- zeta-niobium pentoxide, Zn(Nb): r2SCAN meta-GGA shortest Zn–O bond length, q = +3 1.93 Å, magnitude of the Zn displacement from its lattice site for defect charge +3 0.45 Å, shortest Zn–O bond length, q = +2 1.94 Å, magnitude of the Zn displacement from its lattice site for defect charge +2 0.46 Å, shortest Zn–O bond length, q = +1 1.98 Å, magnitude of the Zn displacement from its lattice site for defect charge +1 0.40 Å